Computed values

Task: estimate the rev-vdW-DF2 result for cyclo[C(CH2)CHCHCHCH] adsorbed on Sc/Si-terminated ScSi(010) (axes c < a < b).
Answer: shortest C–Sc bond length between adsorbate and surface 2.29 Å and d_max(C-C) within the adsorbate 1.47 Å